Simulation summary

At the DFT (PBEsol) level, ordered Hf0.25Ti0.75O2 (Cm) shows a minimum first-shell distance around Ti of 1.741 Å and a distance from titanium to the furthest atom in its first coordination sphere of 2.139 Å.
At the MACE-MPA-0 (machine-learned potential) level, AgLi2Sb (Fm-3m) shows a minimum optical phonon frequency ω_min at the Γ point (imaginary modes negative) of 38.05 cm-1.